First-principles data

Calculations on VAg3 intermetallic (Pm-3m) with DFT (r2SCAN) yield an incompressibility of 99 GPa.

With DFT-PBEsol, we obtain for NiMn2PdPt2Ru2 (C2/m) an incompressibility of 243 GPa.